Simulation summary

* Zn₂GeTe₄ [No. 82]: DFT-r2SCAN minimum optical phonon frequency ω_min at the Γ point (imaginary modes negative) 57.64 1/cm
* ZnFeSb [P4/nmm], on the lattice of CuFeSb: DFT-r2SCAN minimum optical phonon frequency ω_min at the Γ point (imaginary modes negative) 81.89 1/cm
* La₃P₂Te [No. 71]: vdW-DF3-opt2 computed band gap Eg 0.00 eV
* Al₂BaB₂O₇ [No. 155]: DFT-r2SCAN low-frequency dielectric constant 5.8